Computed values

fluorite calcium fluoride, O interstitial defect (O$_{i}$) by HSE06 -> shortest O–F separation, defect charge +2 1.40 Å, shortest O–F separation, defect charge +1 1.38 Å, shortest O–F separation, defect charge 0 1.44 Å
alpha-aluminium fluoride, O interstitial defect (O$_{i}$) by HSE06 -> shortest O–F separation, defect charge +1 1.29 Å, shortest O–F separation, defect charge 0 1.40 Å, shortest O–Al separation, defect charge -1 1.73 Å